Simulation summary

1. monoclinic Sc$_5$YN$_6$ [C2/m], neutral N self-interstitial (N$_\text{i}$), 24-atom cell: GGA-PBE maximum host-atom displacement 0.606 angstrom
2. monoclinic Hf$_2$ZrC$_3$ [C2/m]: GGA-PBE mean atomic volume 13 Å³/atom
3. TiS2 [P-3m1], neutral S vacancy, 27-atom cell: GFN1-xTB (tight binding) (remark: doubtful: it relaxed to a cell whose proportions differ from the given one's by over 8%) near-Fermi-level density of states (DOS, window half-width ≈ 0.4 eV) 0.650 states/eV per atom
4. orthorhombic Co$_3$PdSi$_8$ [Cmmm], neutral N interstitial defect (N$_\text{i}$), 24-atom cell, from the pure elements: GGA-PBE (remark: doubtful: it includes the strain energy of another functional's geometry) formation energy 1.8 eV